Simulation summary

cubic barium stannate (Pm-3m, cubic), Au substitutional on Ba (Au_{Ba}), Au doping level: 25%
functional: LAK
total magnetization of the cell: 1 μ_B
maximum spin magnetic moment on a single atom: 0.500 μ_B